When NdPd2Sn2 in I4/mmm (-3% uniaxial strain along [100], other dimensions held) is calculated with HSEsol, the net magnetic moment μ is 0.62 Bohr magnetons per atom. We ran HISS on orthorhombic IrFeZn6 in Pmm2, #25 (remark: not the ground state) and found that its computed band gap is 0.00 eV. When Y2GaAl in P4/mmm is calculated with PBEsol, the bulk modulus B is 70 GPa. We ran LDA on tetragonal MnFe4Al3 in P4/mmm, #123 (remark: doubtful) and found that its lowest ω_opt(Γ) (< 0 if imaginary) is 135.1 cm⁻¹.